formula & case & method & remark & result \\
\hline
In-Ga-Zn oxide (amorphous, 2:1:1 metal atomic ratio) & nearest metal to an H on metal at interstitial H (charge -1) & LAK on r2SCAN geometries & such values missed their lab check, which had only other elements; a learned potential made the glass; some sites include a lasting rearrangement of the glass; most sites probably have a lower form & absolute value of C_Q(¹¹⁵In), averaged over 10 In-occupied sites 242 MHz; magnitude of the ¹¹⁵In NQCC C_Q, lowest of 10 In-occupied sites 149 MHz; ¹¹⁵In C_Q magnitude (max. of 10 In sites) 396 MHz; 1σ spread in the magnitude of C_Q(¹¹⁵In) across 10 In sites 72 MHz; size of the quadrupole coupling C_Q of ¹¹⁵In (mean over the 3 sites where it's bonded to 4 O and 1 H) 253 MHz; size of the quadrupole coupling C_Q of ¹¹⁵In (mean over the 6 sites where it's bonded to 5 O and 1 H) 245 MHz \\
indium gallium oxide (amorphous, 1 In per 1 Ga) & metal with a share of the trapped electrons at an O vacancy (charge 0) & HSE06 on r2SCAN geometries & such values missed their lab check, which had only other elements; a learned potential made the glass; some sites may ionize in a larger cell; some sites aren't minima in HSE06; some sites include a lasting rearrangement of the glass & absolute value of C_Q(¹¹⁵In), averaged over 17 In-occupied sites 307 MHz; magnitude of the ¹¹⁵In NQCC C_Q, lowest of 17 In-occupied sites 172 MHz; ¹¹⁵In C_Q magnitude (max. of 17 In sites) 432 MHz; 1σ spread in the magnitude of C_Q(¹¹⁵In) across 17 In sites 69 MHz; mean magnitude of the ¹¹⁵In quadrupolar coupling constant C_Q over the 12 sites coordinated by 4 O 306 MHz; mean magnitude of the ¹¹⁵In quadrupolar coupling constant C_Q over the 3 sites coordinated by 5 O 289 MHz \\
indium zinc oxide (amorphous, 2 In per 1 Zn) & metal atom (of those within 4 Å) whose 1s level changes most at an O vacancy (charge +2) & r²SCAN & such values missed their lab check, which had only other elements; a learned potential made the glass; some sites include a lasting rearrangement of the glass & absolute value of C_Q(¹¹⁵In), averaged over 5 In-occupied sites 225 MHz; magnitude of the ¹¹⁵In NQCC C_Q, lowest of 5 In-occupied sites 168 MHz; ¹¹⁵In C_Q magnitude (max. of 5 In sites) 345 MHz; 1σ spread in the magnitude of C_Q(¹¹⁵In) across 5 In sites 69 MHz \\
a-InGaZnO$_{4}$ at a low density of 5.53 g/cm³ & metal atom (of those within 4 Å) whose 1s level changes most at interstitial H (charge +1) & LAK on r2SCAN geometries & such values missed their lab check, which had only other elements; a learned potential made the glass; some sites include a lasting rearrangement of the glass & absolute value of C_Q(¹¹⁵In), averaged over 11 In-occupied sites 250 MHz; magnitude of the ¹¹⁵In NQCC C_Q, lowest of 11 In-occupied sites 159 MHz; ¹¹⁵In C_Q magnitude (max. of 11 In sites) 326 MHz; 1σ spread in the magnitude of C_Q(¹¹⁵In) across 11 In sites 47 MHz; mean magnitude of the ¹¹⁵In quadrupolar coupling constant C_Q over the 7 sites coordinated by 5 O 269 MHz; mean magnitude of the ¹¹⁵In quadrupolar coupling constant C_Q over the 4 sites coordinated by 6 O 218 MHz \\
indium zinc oxide (amorphous, 1 In per 1 Zn) & metal atom (of those within 4 Å) whose 1s level changes most at interstitial H (charge +1) & r²SCAN & such values missed their lab check, which had only other elements; a learned potential made the glass; most sites include a lasting rearrangement of the glass & absolute value of C_Q(¹¹⁵In), averaged over 8 In-occupied sites 172 MHz; magnitude of the ¹¹⁵In NQCC C_Q, lowest of 8 In-occupied sites 55 MHz; ¹¹⁵In C_Q magnitude (max. of 8 In sites) 323 MHz; 1σ spread in the magnitude of C_Q(¹¹⁵In) across 8 In sites 88 MHz; mean magnitude of the ¹¹⁵In quadrupolar coupling constant C_Q over the 4 sites coordinated by 5 O 238 MHz; mean magnitude of the ¹¹⁵In quadrupolar coupling constant C_Q over the 4 sites coordinated by 6 O 105 MHz \\